Computed values

crystal, symmetry, case, theory, remark, result
c-silicon, -, "Zn–Zn complex (ZnSi–ZnSi), charge -1, spin 1/2, about C2h symmetry, nucleus: Si with 4 Si at 2.34 to 2.36 Å, 3.8 Å from the atom with the most spin, mean of 4 alike", r²SCAN on HSE06 geometries, probably depends on the cell's size, spin density integrated over the atom's Voronoi cell 0.011 electrons
4H-silicon carbide, #186, "Si monovacancy (VSi), 4H polytype, charge -3, spin 1/2, on the quasi-cubic site of Si, about Cs symmetry, nucleus: C with 3 Si at 1.78 to 1.79 Å, 3.39 Å from the atom with the most spin, mean of 2 alike", r²SCAN on HSE06 geometries, -, spin density integrated over the atom's Voronoi cell 0.075 electrons
monoclinic hafnia, #14, "Ni on the Hf site (NiHf), charge 0, spin 1, about C1 symmetry, nucleus: Ni with 6 O at 1.86 to 2.18 Å, part of the defect and with the most spin", HSE06, the ground state is unsure, spin density integrated over the atom's Voronoi cell 1.025 electrons; l = 0 projected spin population in the atom's PAW sphere 0.007 electrons; spin-up minus spin-down p occupation in the atom's PAW sphere 0.002 electrons; Nd↑ − Nd↓ in the atom's PAW sphere 1.006 electrons